InTeS$_{2}$ (R$\bar{3}$m)
functional: r2SCAN meta-GGA
formation energy from the elements: -0.40 eV per atom